DFT results

| Compound | Case | Functional | Remark | Result |
|---|---|---|---|---|
| a free-standing (111) film of 6 cation layers cut from cubic (fluorite, Fm-3m) CeO2 | 1×2 cell, bare, doped with 2 La for Ce and 1 O vacancy per 102 Å² cell, dopants in the second cation layer | r²SCAN+rVV10 | not checked against measurements | mean effective co-ordination number of lanthanum 7.85; ⟨d$_{bond}$⟩ of La 2.469 angstrom; mean La Bader charge 2.16 e; closest La···La contact distance 3.84 angstrom; shortest La–V_O distance 4.45 angstrom; average change in host bond vectors far from the dopant sites 0.00 angstrom |
| a free-standing (010) film of 6 cation layers cut from polar orthorhombic (Pca21) HfO2 | polar axis c, 2×1 cell, bare, doped with 1 La for Hf and 1 interstitial H per 53 Å² cell, dopants in the middle layers | r²SCAN+rVV10 | not checked against measurements | mean effective co-ordination number of lanthanum 7.9; ⟨d$_{bond}$⟩ of La 2.460 angstrom; mean La Bader charge 2.15 e; closest La···H contact distance 4.58 angstrom; average change in host bond vectors far from the dopant sites 0.10 angstrom |